compound  system  functional  remark  molecular adsorption energy (negative if bound) [eV]
a-SiO2 slab with 4.1 surface OH per nm²  MoO2Br2 adsorbed on a full inhibitor layer of (dimethylamino)trimethylsilane (bound by SiMe3(NMe2) + H* → SiC3H9* + C2H7N; 2.8 per nm²), less one molecule per cell,, slab cell with a surface area of 1.45 nm²  HSE06-D3(BJ)//r2SCAN+rVV10  not checked against measurements; one patch of a glass that a learned potential made; the slab has a lower form  -0.72